Formula, Space group, System, Method, Ionization energy [eV]
As2STe2, Cm, "(010) face, 3.9 Å slab", LDA, 5.56
rhombohedral boron nitride, -, "atomically thin sheet, 1-layer slab", rSCAN, 6.12